{"compound": "FeSbTe", "space_group": "P2₁/c", "measured": "density = 7.97 g/cm³ (arsenopyrite type, 298 K, X-ray density)", "method": "DFT (r2SCAN)", "ρ_calc [g/cm^3]": 7.91, "E_hull (compound itself excluded from the hull) [meV atom⁻¹]": 82, "atomization energy per atom [eV atom⁻¹]": 3.17, "electronic DOS g(E_F) [per eV per atom]": 0.13}
{"compound": "Sr₂Au₃Ge₅", "space_group": "Ibam", "method": "DFT-PBE", "ρ_calc [g/cm^3]": 8.41, "E_hull (compound itself excluded from the hull) [meV atom⁻¹]": -2, "atomization energy per atom [eV atom⁻¹]": 3.56, "electronic DOS g(E_F) [per eV per atom]": 0.32}
{"compound": "ScAlCO", "space_group": "R3̄m", "method": "DFT-PBEsol", "ρ_calc [g/cm^3]": 3.61}
{"compound": "CaCu₄As₂", "space_group": "R3̄m", "method": "r2SCAN+rVV10", "ρ_calc [g/cm^3]": 6.74, "E_hull (compound itself excluded from the hull) [meV atom⁻¹]": 17, "atomization energy per atom [eV atom⁻¹]": 3.96, "electronic DOS g(E_F) [per eV per atom]": 0.19}
{"compound": "Li2SiF6", "space_group": "P321", "measured": "density = 2.914 g/cm³ (trigonal, X-ray density)", "method": "DFT (r2SCAN)", "ρ_calc [g/cm^3]": 2.99, "E_hull (compound itself excluded from the hull) [meV atom⁻¹]": -78}
{"compound": "orthorhombic CaTiO₃", "space_group": "Pnma", "measured": "density = 4.1 g/cm³ (orthorhombic phase II, 298 K)", "method": "DFT (r2SCAN)", "ρ_calc [g/cm^3]": 4.05, "atomization energy per atom [eV atom⁻¹]": 6.51}
{"compound": "Tl2ZnI4", "space_group": "P21", "method": "DFT (r2SCAN)", "ρ_calc [g/cm^3]": 5.69, "E_hull (compound itself excluded from the hull) [meV atom⁻¹]": -11, "atomization energy per atom [eV atom⁻¹]": 2.27}
{"compound": "Sn₃W₈Se₁₉", "space_group": "P3", "method": "DFT (r2SCAN)", "ρ_calc [g/cm^3]": 7.38, "E_hull (compound itself excluded from the hull) [meV atom⁻¹]": 23, "atomization energy per atom [eV atom⁻¹]": 4.61}
{"compound": "Ta₂ReTc", "space_group": "P4/mmm", "method": "DFT (r2SCAN)", "ρ_calc [g/cm^3]": 16.69, "E_hull (compound itself excluded from the hull) [meV atom⁻¹]": 0, "atomization energy per atom [eV atom⁻¹]": 7.97, "electronic DOS g(E_F) [per eV per atom]": 0.20}
{"compound": "LuPd₂Au", "space_group": "I4̄m2", "method": "DFT-PBEsol", "ρ_calc [g/cm^3]": 14.34, "electronic DOS g(E_F) [per eV per atom]": 0.30}
{"compound": "CaC2-type LuC₂", "measured": "density = 8.728 g/cm³ (X-ray)", "method": "DFT (r2SCAN)", "ρ_calc [g/cm^3]": 8.67, "E_hull (compound itself excluded from the hull) [meV atom⁻¹]": 102, "atomization energy per atom [eV atom⁻¹]": 6.83, "electronic DOS g(E_F) [per eV per atom]": 0.22}
{"compound": "Y₃NiGa₃Si₂", "space_group": "P6̄2m", "method": "DFT (r2SCAN)", "ρ_calc [g/cm^3]": 5.83, "E_hull (compound itself excluded from the hull) [meV atom⁻¹]": 105, "atomization energy per atom [eV atom⁻¹]": 4.60, "electronic DOS g(E_F) [per eV per atom]": 0.42}